First-principles data

r²SCAN predicts that alpha-Al2O3 (R-3c) has an α_V/3 at 300 K of 5.6 10⁻⁶/K, a mean coefficient of linear thermal expansion from 300 to 1000 K of 7.7 10⁻⁶/K, an α_L (full QHA, 300 K) of 5.7 10⁻⁶/K, an average Gruneisen parameter at 300 K of 1.36, an isochoric temperature derivative of pressure at 300 K of 4.2 MPa/K and a ZPE-induced relative change in equilibrium volume of 0.95 % of volume. Experimentally, Al2O3 (R-3c) has a linear thermal expansion coefficient of 8.3 10⁻⁶/K (FP fiber) and a Grüneisen parameter of 1.31 (α, 293 K).

r²SCAN gives ZrPbO3 (Pbam) an α_V/3 at 300 K of 6.4 10⁻⁶/K, a mean coefficient of linear thermal expansion from 300 to 1000 K of 7.2 10⁻⁶/K, an α_L (full QHA, 300 K) of 6.8 10⁻⁶/K, an average Gruneisen parameter at 300 K of 0.95, an isochoric temperature derivative of pressure at 300 K of 2.3 MPa/K and a ZPE-induced relative change in equilibrium volume of 0.41 % of volume.